Computed values

perovskite KNbO3 ((001) film at +2% biaxial strain, space group Amm2, pseudocubic axes a ≤ b) was studied in DFT (LDA) (remark: not checked against measurements), where its mean polar displacement Δ_Nb along a equals 0.142 Å, its site-averaged Nb polar displacement δ_b equals 0.142 Å and its mean polar displacement Δ_Nb along c equals 0.000 Å.